L10 CoNi, (110) facet, 10.3 Å film; PBEsol; mean NN distance: 2.386 Å; geometric slab thickness excluding atomic radii: 8.508 Å; closest atom–atom distance: 2.363 Å
Ni2CuAl in I-4m2, #119, (100) facet, 3.6 Å film; r2SCAN; mean NN distance: 2.394 Å; geometric slab thickness excluding atomic radii: 2.154 Å; closest atom–atom distance: 2.357 Å
Ca2Ni in Pnma, #62, (010) facet, 9.9 Å film; r2SCAN; mean NN distance: 2.632 Å; geometric slab thickness excluding atomic radii: 8.130 Å; closest atom–atom distance: 2.254 Å
Ti2Al3 in P4/m, #83, (110) facet, 4.4 Å film; r2SCAN; mean NN distance: 2.694 Å; geometric slab thickness excluding atomic radii: 3.334 Å; closest atom–atom distance: 2.648 Å
Hf4ZrC5 in I4/m, #87, (110) facet, 10.3 Å film; r2SCAN; mean NN distance: 2.196 Å; geometric slab thickness excluding atomic radii: 9.220 Å; closest atom–atom distance: 2.083 Å
Mn8N in Fm-3m, (111) surface, 16.5 Å film; PBEsol (remark: doubtful); mean NN distance: 2.006 Å; geometric slab thickness excluding atomic radii: 14.44 Å; closest atom–atom distance: 1.853 Å
Sc3PtZn3Si2 in P-62m, #189, (10-10) facet, 11.3 Å film; r2SCAN; mean NN distance: 2.578 Å; geometric slab thickness excluding atomic radii: 10.13 Å; closest atom–atom distance: 2.488 Å
Hf3NbCN2 in I4mm, #107, (100) facet, 4.5 Å film; r2SCAN; mean NN distance: 2.193 Å; geometric slab thickness excluding atomic radii: 2.665 Å; closest atom–atom distance: 2.151 Å